First-principles data

| formula | system | method | remark | result |
|---|---|---|---|---|
| reaction TiCl<sub>2</sub>* + H* → TiCl* + HCl* on Al-terminated Al<sub>3</sub>Ti(110) | - | RPBE//rev-vdW-DF2 | this method puts whole depositions too far uphill | reaction energy (each species adsorbed separately) 1.49 eV |
| F-terminated m-HfO<sub>2</sub>(-111) (18.3 F nm⁻²) | ligand transfer F* + SiCl4 → Cl* + SiFCl3, which hands Cl to a top Hf atom (originally bonded to 5 F and 3 O; already with 2 Cl in place of as many F; already 2.8 Å from its original site), 1.31 nm² cell | ωB97M-V//r2SCAN+rVV10 | not checked against measurements; other bonds change too; the starting surface has a lower form; the surface is metastable, as it has a lower form | reaction energy (from the separated reactants to the separated products) -0.17 eV; desorption energy of the gaseous product 0.91 eV |